Computed values

Sr<sub>4</sub>BiAsO (space group No. 107)
functional: r²SCAN+rVV10
net magnetization: 0.00 Bohr magnetons per atom

TaW (space group No. 65)
functional: revTPSS
net magnetization: 0.00 Bohr magnetons per atom

Hf<sub>2</sub>GeSb<sub>3</sub> (space group No. 115)
functional: r2SCAN
net magnetization: 0.00 Bohr magnetons per atom

SrP<sub>2</sub> (space group No. 14)
functional: r2SCAN
net magnetization: 0.00 Bohr magnetons per atom

Zn<sub>16</sub>Ti<sub>16</sub>O<sub>47</sub>Se (space group No. 1)
functional: r²SCANh
net magnetization: 0.00 Bohr magnetons per atom

CoB (space group No. 62)
functional: r2SCAN
net magnetization: 0.00 Bohr magnetons per atom

MgGa<sub>2</sub>SnN<sub>4</sub> (space group No. 121)
functional: r²SCANh
net magnetization: 0.00 Bohr magnetons per atom

LaAu4Zn6 (space group P-6m2)
functional: r2SCAN
net magnetization: 0.00 Bohr magnetons per atom

Pd<sub>3</sub>Tl (space group No. 221)
functional: r2SCAN
net magnetization: 0.00 Bohr magnetons per atom

MgAsS3 (space group C2/m)
functional: r²SCAN+rVV10
net magnetization: 0.00 Bohr magnetons per atom

Zr3TaN2 (space group P21/m)
functional: r2SCAN
net magnetization: 0.00 Bohr magnetons per atom

CdPSe<sub>2</sub>S (space group No. 12)
functional: HSE06+D3
net magnetization: 0.00 Bohr magnetons per atom